{"formula": "V₂GaC (0001)/GdAlO₃ (110) junction", "xc": "r²SCAN+rVV10", "remark": "this method failed a lab check: work of separation", "work of separation [J/m²]": 1.99}
{"formula": "TaB on a BeTe (001) substrate", "xc": "r²SCAN", "interface energy [J/m²]": 2.36}
{"formula": "junction between Ge and Ga₀.₇₅In₀.₂₅As (substrate: Ge(110))", "xc": "HSE06 + spin-orbit coupling", "remark": "this method failed a lab check: barrier for electrons", "electron barrier from the first layer into the second [eV]": -0.169}
{"formula": "Y on a Si (001) substrate", "xc": "r²SCAN", "interface energy [J/m²]": -2.05}
{"formula": "GaAs0.625P0.375/Al0.5625Ga0.4375As0.6875P0.3125 on GaAs(110)", "xc": "HSE06 + spin-orbit coupling", "electron barrier from the first layer into the second [eV]": 0.114, "hole barrier from the first layer into the second [eV]": 0.303, "calculated first layer's gap [eV]": 1.548, "calculated second layer's gap [eV]": 1.966}
{"formula": "ZrGa₂ on a Si (001) substrate", "xc": "r²SCAN with HSE06 band edges", "remark": "this method failed its lab check", "electron barrier [eV]": 0.31, "hole barrier [eV]": 0.80}
{"formula": "Bi₂Se₃ (0001)/BaSe₃ (100) junction", "xc": "r²SCAN+rVV10", "work of separation [J/m²]": 0.33, "shortest distance across [Å]": 3.14, "interface dipole [eV]": -0.19}
{"formula": "hexagonal YSi₂ (112̄0) on top of RaF₂ (111)", "xc": "r²SCAN+rVV10 with HSE06 band edges", "remark": "this method failed a lab check: a barrier's change between two metals on one substrate", "electron barrier [eV]": 2.20, "hole barrier [eV]": 5.60}
{"formula": "Cs (110) on top of GdVO₄ (110)", "xc": "r²SCAN+rVV10 with HSE06 band edges", "remark": "this method failed a lab check: a barrier's change between two metals on one substrate; 4f levels left out", "electron barrier [eV]": 0.37, "hole barrier [eV]": 4.09}
{"formula": "YSi (010)/triclinic HfZrO₄ (110) [baddeleyite (110)] junction", "xc": "r²SCAN+rVV10", "shortest distance across [Å]": 2.28, "interface dipole [eV]": 0.16}
{"formula": "triclinic HfZrO₄ (001) [baddeleyite (001)]/SrSb₂O₆ (101̄2) interface", "xc": "r²SCAN+rVV10 with HSE06 band edges", "valence offset (film less substrate) [eV]": 0.42, "conduction offset (film less substrate) [eV]": 0.94}
{"formula": "TiS₃ (001)/InGaAs₂ (100) [zincblende (110)] interface", "xc": "r²SCAN+rVV10 with HSE06 band edges", "valence offset (film less substrate) [eV]": -0.68, "conduction offset (film less substrate) [eV]": -0.16}
{"formula": "InGaP₂ (112) [zincblende (110)]/Ga₂AsP (112) [zincblende (110)] interface, fit 2", "xc": "r²SCAN+rVV10 with HSE06 band edges", "remark": "not checked against measurements", "valence offset (film less substrate) [eV]": -0.18, "conduction offset (film less substrate) [eV]": -0.16}
{"formula": "PbGeO3/CaSn0.5Ti0.5O3 on NaSbO3(001)", "xc": "a dielectric-dependent hybrid + spin-orbit coupling", "remark": "this method failed a lab check: barrier for electrons", "electron barrier from the first layer into the second [eV]": 3.397}
{"formula": "WGe₂ on a Ge (001) substrate", "xc": "r²SCAN", "interface energy [J/m²]": 1.14}
{"formula": "Ti₂AlC (0001) on top of LaOCl (001)", "xc": "r²SCAN+rVV10 with HSE06 band edges", "remark": "this method failed a lab check: a barrier's change between two metals on one substrate", "electron barrier [eV]": 1.01, "hole barrier [eV]": 4.59}